Simulation summary

Calculations on Rb2Zn5As4 (Cmcm) with r2SCAN yield an energy offset between the first and second valence bands of 0.00 eV.
With r2SCAN, we obtain for orthorhombic BaP$_6$N$_{12}$H$_4$ (Fmm2) an energy offset between the first and second valence bands of 0.04 eV.
With r2SCAN, we obtain for monoclinic CuPO$_3$ (C2/m) an energy offset between the first and second valence bands of 0.71 eV.
Calculations on Li3Ce2AgSe6 (C2/m) with r2SCAN yield an energy offset between the first and second valence bands of 0.08 eV.
Calculations on rhombohedral SrCaAg$_2$Cl$_6$ (R3) with r2SCAN+rVV10 yield an energy offset between the first and second valence bands of 0.00 eV.
Calculations on C17H13FO4S (P-1) with r2SCAN+rVV10 yield an energy offset between the first and second valence bands of 0.28 eV.
Calculations on rhombohedral KNa$_2$AcBr$_6$ (R3) with r2SCAN+rVV10 yield an energy offset between the first and second valence bands of 0.00 eV.
With r2SCAN+rVV10, we obtain for Tl2CdBr2Cl2 (Ama2) an energy offset between the first and second valence bands of 0.15 eV.
Calculations on monoclinic Ba$_6$TeSe$_3$S$_2$ (C2/m) with r2SCAN+rVV10 yield an energy offset between the first and second valence bands of 0.03 eV.
With r2SCAN+rVV10, we obtain for monoclinic BaPb$_2$GeCl$_8$ (P2/m) an energy offset between the first and second valence bands of 0.06 eV.
Calculations on rhombohedral HgScCl$_3$ (R$\bar{3}$) with r2SCAN+rVV10 yield an energy offset between the first and second valence bands of 2.04 eV.
With r2SCAN+rVV10, we obtain for orthorhombic ordered Cs$_{0.75}$Rb$_{0.25}$Br (Cmmm) an energy offset between the first and second valence bands of 0.00 eV.
With r2SCAN, we obtain for CuScSe2 (Pnma) an energy offset between the first and second valence bands of 0.00 eV.
With r2SCAN+rVV10, we obtain for monoclinic I6Na3Pr (C2) an energy offset between the first and second valence bands of 0.00 eV.
Calculations on β-Mg2P2O7 (C2/m) with r2SCAN yield an energy offset between the first and second valence bands of 0.18 eV.
With r2SCAN, we obtain for monoclinic CsAc(SO$_4$)$_2$ (P2$_1$/m) an energy offset between the first and second valence bands of 0.00 eV.